DFT results

r2SCAN+rVV10 predicts that a 3-atom Co cluster on bare monoclinic ZrO2(-111) (lowest heaped or upright form) has a shortest Co-Co distance in the cluster of 2.22 angstrom, a minimum distance to surface O atoms of 1.95 angstrom, a Bader charge transfer from the cluster to the support (positive when the cluster loses electrons) of 0.44 e, a μ_spin(cluster), Hirshfeld of 5.4 Bohr magnetons and an adhesion energy of the cluster to the support, without cluster relaxation energy (positive = attractive) of 4.43 eV.